Simulation summary

[DFT (PBEsol)] MgPb2SnS4 [P2/m]: atomic volume = 23.2 Å³ per atom